Nb3Au in Pm-3n | HSE06 hybrid DFT | density of states within about 0.4 eV of the Fermi energy 1.030 states/eV per atom
Ca4Cu in Pm-3m, Li substituting for Cu, 1 in 8 | optB88-vdW | density of states within about 0.4 eV of the Fermi energy 1.024 states/eV per atom
MoSi2-type Ti₂Pd in I4/mmm, no. 139, Ir_Ti center, 1-in-18 replacement | DFT (PBEsol) | density of states within about 0.4 eV of the Fermi energy 0.868 states/eV per atom
HfW2MoSi8 in Fmmm, Al substituting for Si (next to 1 Mo, 5 Si and 4 W), 1 in 16 | r2SCAN+SOC | density of states within about 0.4 eV of the Fermi energy 0.291 states/eV per atom
Ba4Mg5La in P4/mmm, neutral Ba-on-La antisite, 40-atom cell | mTASK | density of states within about 0.4 eV of the Fermi energy 0.792 states/eV per atom
C3 Ta2 Zr1 in Immm, no. 71 | DFT (PBEsol) | density of states within about 0.4 eV of the Fermi energy 0.280 states/eV per atom
Hf3Ti2Ge3 in P63/mcm, neutral Ti vacancy, 32-atom cell | DFT (PBEsol) | density of states within about 0.4 eV of the Fermi energy 0.595 states/eV per atom
Ge2 Sc5 Te2 in Cmce, no. 64, Sc_Ge⁰ center, 36-atom supercell | DFT-LDA | density of states within about 0.4 eV of the Fermi energy 0.903 states/eV per atom
Sc3Rh2Ag in P4/mmm, neutral Sc vacancy (13-fold site), 24-atom cell | HSE06 hybrid DFT | density of states within about 0.4 eV of the Fermi energy 0.430 states/eV per atom
HfTaWSn in Pm | rVV10 | density of states within about 0.4 eV of the Fermi energy 0.596 states/eV per atom
B1 Ca1 N1 Ru1 in P4/nmm, no. 129 | HSE06 hybrid DFT | density of states within about 0.4 eV of the Fermi energy 0.387 states/eV per atom
Hf1 Mg2 Pd9 in P4/mmm, no. 123, Cd_Mg center, 1-in-4 replacement | HSE12s | density of states within about 0.4 eV of the Fermi energy 0.487 states/eV per atom